{"compound": "Sc4IrCu3", "space_group": "I4/mmm", "system": "I4/mmm order with 42% unlike pairs", "method": "PBEsol", "N(E) within ~0.4 eV of EF [states/eV per atom]": 0.720, "total energy with respect to the P4/mmm-ordered phase [meV/atom]": -15.38}
{"compound": "monoclinic Co2 Mn1 Ti8 W1", "space_group": "C2/m, no. 12", "system": "shear strain of +1.5% between the [100] and [010] directions", "method": "HISS+SOC", "N(E) within ~0.4 eV of EF [states/eV per atom]": 0.769}
{"compound": "tetragonal Fe2 Mn1 Ni2 Pt1", "space_group": "P4mm, no. 99", "system": "under biaxial strain of -1% in the (001) plane", "method": "PBEsol", "remark": "doubtful", "N(E) within ~0.4 eV of EF [states/eV per atom]": 1.014, "highest spin magnetic moment among all atomic sites [Bohr magnetons]": 2.800, "strain-induced change in total energy [meV/atom]": 1.848, "mean in-plane stress σ∥ (positive = tensile) [GPa]": -0.777}
{"compound": "TiSn4", "space_group": "Cmmm", "method": "HISS+SOC", "N(E) within ~0.4 eV of EF [states/eV per atom]": 0.316}
{"compound": "cubic Cu1 Mg1 Sc1 Zn1", "space_group": "F-43m, no. 216", "method": "HSE06", "N(E) within ~0.4 eV of EF [states/eV per atom]": 0.399}
{"compound": "tetragonal C6 Ti1 W3 Zr2", "space_group": "P4mm, no. 99", "system": "at the lattice parameters of Ta₂W₃TiC₆", "method": "BLYP", "N(E) within ~0.4 eV of EF [states/eV per atom]": 0.367}
{"compound": "trigonal Hf4 Mo1 Se8 Te2", "space_group": "P3m1, no. 156", "method": "r2SCAN+rVV10", "N(E) within ~0.4 eV of EF [states/eV per atom]": 0.323}
{"compound": "Ag6PO5Br", "space_group": "F-43m", "method": "r²SCAN", "N(E) within ~0.4 eV of EF [states/eV per atom]": 0.418}
{"compound": "tetragonal Ga1 Ge1 Mn1", "space_group": "P4/nmm, no. 129", "system": "moments aligned ferromagnetically", "method": "PBEsol", "N(E) within ~0.4 eV of EF [states/eV per atom]": 0.582, "degree of spin polarisation around EF [%]": -41.61, "highest spin magnetic moment among all atomic sites [Bohr magnetons]": 1.704, "measured": "Ga1 Ge1 Mn1 (Cu2Sb type, P4/nmm): ordered moment 1.66 μB (for Mn, M(I) site)"}
{"compound": "Ni5In2", "space_group": "Cccm", "system": "+3% biaxial strain in the (001) plane", "method": "r2SCAN+rVV10", "N(E) within ~0.4 eV of EF [states/eV per atom]": 1.000, "strain-induced change in total energy [meV/atom]": 18.76, "mean in-plane stress σ∥ (positive = tensile) [GPa]": 7.431}
{"compound": "tetragonal Mn3 Pt1", "space_group": "P-4m2, no. 115", "system": "uniaxial [100] strain of +1.6%", "method": "r²SCAN", "N(E) within ~0.4 eV of EF [states/eV per atom]": 0.617, "highest spin magnetic moment among all atomic sites [Bohr magnetons]": 3.515, "measured": "unstrained Mn3 Pt1 (Cu3Au type, Pm-3m): ordered moment 3 μB (for Mn, 77 K, atomically ordered)"}
{"compound": "hexagonal Cd5 Mg1 Se6", "space_group": "P-62m, no. 189", "system": "at the lattice parameters of Ca₅MgSe₆", "method": "vdW-DF-cx", "N(E) within ~0.4 eV of EF [states/eV per atom]": 0.211}
{"compound": "tetragonal Mn1 Pd4 Sc5", "space_group": "P4/mmm, no. 123", "system": "(110)-layered antiferromagnetic order", "method": "r²SCAN", "N(E) within ~0.4 eV of EF [states/eV per atom]": 0.756}
{"compound": "orthorhombic Ca1 O4 V2", "space_group": "Cmcm, no. 63", "method": "PBEsol", "remark": "not the ground state; doubtful", "N(E) within ~0.4 eV of EF [states/eV per atom]": 0.494, "ν_VRH": 0.268, "longitudinal wave velocity of the polycrystalline aggregate [km/s]": 8.685, "transverse acoustic velocity vT in polycrystalline form [km/s]": 4.887, "elastic-constant Debye temperature TD [K]": 754.1}
{"compound": "tetragonal Co1 Ir2 Ni13", "space_group": "P4/mmm, no. 123", "method": "PBEsol", "N(E) within ~0.4 eV of EF [states/eV per atom]": 1.665, "degree of spin polarisation around EF [%]": -46.23, "highest spin magnetic moment among all atomic sites [Bohr magnetons]": 1.776}
{"compound": "hexagonal tantalum(IV) selenide", "space_group": "P-6m2, no. 187", "system": "+4.5% biaxial strain in (0001), no Poisson relaxation", "method": "r2SCAN+rVV10", "N(E) within ~0.4 eV of EF [states/eV per atom]": 0.697}